Calculated properties

1. 3C-SiC (F-43m), (110) surface, 4.6 Å film, hydrogen-capped: HSE06@PBE E_vac − E_CBM 2.14 eV
2. silver thiophosphate(100) surface (Pmn2_1, #31), 3.8 Å thick: PBE+D3(BJ) E_vac − E_CBM 3.63 eV
3. magnesium metasilicate(100) surface (C2/m, #12), 5.2 Å thick: DFT-PBE E_vac − E_CBM 3.35 eV
4. K5Cl3Br2(100) surface (C2/m, #12), 6.6 Å thick: HSE06@PBE E_vac − E_CBM 1.88 eV